Crystal	Symmetry	System	Functional	Intraband plasma energy ħω_p [eV]
tetragonal ditantalum boride	I4/mcm	-	r²SCAN, from the optical spectrum	4.66
CaHg3	Pm-3m	-	r²SCAN, from the optical spectrum	6.79
C11b TaNi₂	-	wavelength: 633, thickness: 10	PBE, from the optical spectrum	4.12
orthorhombic CsZr₂Te₆	Immm	-	r²SCAN+rVV10, from the optical spectrum	3.97
orthorhombic Li₄Y₃Si₄	Immm	-	r²SCAN, from the optical spectrum	2.70
GaAl2Ge3	P2/m	-	r²SCAN, from the optical spectrum	10.83
hexagonal Hf₂NiBeSi₂	P-6m2	-	r²SCAN, from the optical spectrum	4.54
tetragonal SrPd₂P₂	I4/mmm	-	r²SCAN, from the optical spectrum	4.95
tetragonal ThCo₂B₂	I4/mmm	wavelength: 633, thickness: 10	r²SCAN, from the optical spectrum	4.32
tetragonal CuGaAl	P4mm	-	r²SCAN, from the optical spectrum	7.28
trigonal CsNb₉Se₁₈	P-3m1	wavelength: 555, thickness: 200	r²SCAN, from the optical spectrum	1.23
K6HCl3	P3m1	-	r²SCAN, from the optical spectrum	2.16